Computed values

DFT (r2SCAN) gives La2Rh2AuSi3 [Amm2] (remark: metallic, and in good metals electrons carry most of the heat) a bulk/shear modulus ratio of 1.86, a speed of sound (longitudinal) of 5.14 km/s, a sound velocity vT (shear mode) of 2.88 km/s, a Debye-averaged speed of sound of 3.20 km/s, a θD of 354 K and a minimum lattice thermal conductivity of 0.84 W/(m K).

r2SCAN+rVV10 predicts that TiCr₂O₈ [C2/c, no. 15] has a bulk/shear modulus ratio of 1.47, a speed of sound (longitudinal) of 3.21 km/s, a sound velocity vT (shear mode) of 1.92 km/s, a Debye-averaged speed of sound of 2.12 km/s, a θD of 264 K and a minimum lattice thermal conductivity of 0.68 W/(m K).

r2SCAN+rVV10 predicts that YLa₅Te₆ [C2/m, no. 12] (remark: metallic, and in good metals electrons carry most of the heat) has a bulk/shear modulus ratio of 2.59, a speed of sound (longitudinal) of 3.79 km/s, a sound velocity vT (shear mode) of 1.91 km/s, a Debye-averaged speed of sound of 2.15 km/s, a θD of 199 K and a minimum lattice thermal conductivity of 0.41 W/(m K).

DFT (r2SCAN) gives MoLi₆N₄ [P4₂/nmc, no. 137] a bulk/shear modulus ratio of 1.23, a speed of sound (longitudinal) of 7.88 km/s, a sound velocity vT (shear mode) of 4.92 km/s, a Debye-averaged speed of sound of 5.42 km/s, a θD of 756 K and a minimum lattice thermal conductivity of 2.2 W/(m K).

r2SCAN+U gives Mn₃OF₈ [Cc, no. 9] a bulk/shear modulus ratio of 1.07, a speed of sound (longitudinal) of 4.78 km/s, a sound velocity vT (shear mode) of 3.09 km/s, a Debye-averaged speed of sound of 3.39 km/s, a θD of 443 K and a minimum lattice thermal conductivity of 1.2 W/(m K).

DFT (r2SCAN) gives EuNaAsS₄ [Ama2, no. 40] a bulk/shear modulus ratio of 1.87, a speed of sound (longitudinal) of 3.87 km/s, a sound velocity vT (shear mode) of 2.16 km/s, a Debye-averaged speed of sound of 2.40 km/s, a θD of 248 K and a minimum lattice thermal conductivity of 0.55 W/(m K).

DFT (r2SCAN) predicts that Ga₂Mg₃Ba₂ [C2/m, no. 12] (remark: metallic, and in good metals electrons carry most of the heat) has a bulk/shear modulus ratio of 1.60, a speed of sound (longitudinal) of 3.74 km/s, a sound velocity vT (shear mode) of 2.18 km/s, a Debye-averaged speed of sound of 2.42 km/s, a θD of 232 K and a minimum lattice thermal conductivity of 0.47 W/(m K).

DFT (r2SCAN) gives Ru₅MgSc₄ [P4/mmm, no. 123] (remark: metallic, and in good metals electrons carry most of the heat) a bulk/shear modulus ratio of 2.71, a speed of sound (longitudinal) of 5.43 km/s, a sound velocity vT (shear mode) of 2.70 km/s, a Debye-averaged speed of sound of 3.03 km/s, a θD of 358 K and a minimum lattice thermal conductivity of 0.95 W/(m K).

DFT (r2SCAN) predicts that Be₂KB₃O₇ [C2/c, no. 15] has a bulk/shear modulus ratio of 1.46, a speed of sound (longitudinal) of 6.87 km/s, a sound velocity vT (shear mode) of 4.11 km/s, a Debye-averaged speed of sound of 4.55 km/s, a θD of 616 K and a minimum lattice thermal conductivity of 1.7 W/(m K).

r2SCAN+U predicts that V₃O₂F₅ [Immm, no. 71] has a bulk/shear modulus ratio of 2.95, a speed of sound (longitudinal) of 5.23 km/s, a sound velocity vT (shear mode) of 2.52 km/s, a Debye-averaged speed of sound of 2.84 km/s, a θD of 337 K and a minimum lattice thermal conductivity of 0.91 W/(m K).

DFT (r2SCAN) gives CdPdPt2O6 [Cmmm] a bulk/shear modulus ratio of 2.93, a speed of sound (longitudinal) of 5.57 km/s, a sound velocity vT (shear mode) of 2.70 km/s, a Debye-averaged speed of sound of 3.03 km/s, a θD of 398 K and a minimum lattice thermal conductivity of 1.2 W/(m K).

r2SCAN+rVV10 predicts that AgLaP₂Se₆ [P-31c, no. 163] has a bulk/shear modulus ratio of 2.56, a speed of sound (longitudinal) of 2.70 km/s, a sound velocity vT (shear mode) of 1.37 km/s, a Debye-averaged speed of sound of 1.54 km/s, a θD of 152 K and a minimum lattice thermal conductivity of 0.34 W/(m K).

DFT (r2SCAN) gives IrSr₅Ba₄ [I4/mmm, no. 139] (remark: metallic, and in good metals electrons carry most of the heat) a bulk/shear modulus ratio of 1.56, a speed of sound (longitudinal) of 2.39 km/s, a sound velocity vT (shear mode) of 1.41 km/s, a Debye-averaged speed of sound of 1.56 km/s, a θD of 123 K and a minimum lattice thermal conductivity of 0.20 W/(m K).

r2SCAN+rVV10 predicts that KOH·4H₂O [P2₁/c, no. 14] has a bulk/shear modulus ratio of 2.83, a speed of sound (longitudinal) of 4.39 km/s, a sound velocity vT (shear mode) of 2.15 km/s, a Debye-averaged speed of sound of 2.42 km/s, a θD of 349 K and a minimum lattice thermal conductivity of 1.1 W/(m K).

DFT (r2SCAN) predicts that InYb₂Ge₂ [P4/mbm, no. 127] (remark: metallic, and in good metals electrons carry most of the heat) has a bulk/shear modulus ratio of 1.50, a speed of sound (longitudinal) of 3.63 km/s, a sound velocity vT (shear mode) of 2.16 km/s, a Debye-averaged speed of sound of 2.39 km/s, a θD of 251 K and a minimum lattice thermal conductivity of 0.55 W/(m K).

DFT (r2SCAN) predicts that Ru₃Nb₂Si₂ [R3m, no. 160] has a bulk/shear modulus ratio of 2.30, a speed of sound (longitudinal) of 6.66 km/s, a sound velocity vT (shear mode) of 3.49 km/s, a Debye-averaged speed of sound of 3.91 km/s, a θD of 468 K and a minimum lattice thermal conductivity of 1.2 W/(m K).

DFT (r2SCAN) gives ReInSr₂N₄ [P-1, no. 2] a bulk/shear modulus ratio of 1.92, a speed of sound (longitudinal) of 4.13 km/s, a sound velocity vT (shear mode) of 2.29 km/s, a Debye-averaged speed of sound of 2.55 km/s, a θD of 288 K and a minimum lattice thermal conductivity of 0.70 W/(m K).

DFT (r2SCAN) predicts that LiCl·H₂O [Cmcm, no. 63] has a bulk/shear modulus ratio of 1.80, a speed of sound (longitudinal) of 5.36 km/s, a sound velocity vT (shear mode) of 3.03 km/s, a Debye-averaged speed of sound of 3.37 km/s, a θD of 450 K and a minimum lattice thermal conductivity of 1.3 W/(m K).

DFT (r2SCAN) predicts that PdMgGd [P-62m, no. 189] (remark: metallic, and in good metals electrons carry most of the heat) has a bulk/shear modulus ratio of 3.28, a speed of sound (longitudinal) of 3.78 km/s, a sound velocity vT (shear mode) of 1.76 km/s, a Debye-averaged speed of sound of 1.98 km/s, a θD of 210 K and a minimum lattice thermal conductivity of 0.52 W/(m K).

DFT (r2SCAN) predicts that Os₂ThGe₂ [I4/mmm, no. 139] (remark: metallic, and in good metals electrons carry most of the heat) has a bulk/shear modulus ratio of 2.12, a speed of sound (longitudinal) of 4.60 km/s, a sound velocity vT (shear mode) of 2.48 km/s, a Debye-averaged speed of sound of 2.77 km/s, a θD of 312 K and a minimum lattice thermal conductivity of 0.76 W/(m K).

DFT (r2SCAN) gives GeV4Se4S4 [F-43m] a bulk/shear modulus ratio of 1.39, a speed of sound (longitudinal) of 4.75 km/s, a sound velocity vT (shear mode) of 2.88 km/s, a Debye-averaged speed of sound of 3.18 km/s, a θD of 348 K and a minimum lattice thermal conductivity of 0.79 W/(m K).

DFT (r2SCAN) predicts that Ag₃Pd₂Y₃ [P-62m, no. 189] (remark: metallic, and in good metals electrons carry most of the heat) has a bulk/shear modulus ratio of 2.72, a speed of sound (longitudinal) of 3.98 km/s, a sound velocity vT (shear mode) of 1.98 km/s, a Debye-averaged speed of sound of 2.22 km/s, a θD of 237 K and a minimum lattice thermal conductivity of 0.57 W/(m K).

DFT (r2SCAN) predicts that Y2CrZnC [P4/mmm] (remark: metallic, and in good metals electrons carry most of the heat) has a bulk/shear modulus ratio of 1.41, a speed of sound (longitudinal) of 5.84 km/s, a sound velocity vT (shear mode) of 3.53 km/s, a Debye-averaged speed of sound of 3.90 km/s, a θD of 432 K and a minimum lattice thermal conductivity of 0.99 W/(m K).

DFT (r2SCAN) gives Be5Te3Se2 [I-4m2] a bulk/shear modulus ratio of 1.41, a speed of sound (longitudinal) of 5.20 km/s, a sound velocity vT (shear mode) of 3.14 km/s, a Debye-averaged speed of sound of 3.47 km/s, a θD of 378 K and a minimum lattice thermal conductivity of 0.86 W/(m K).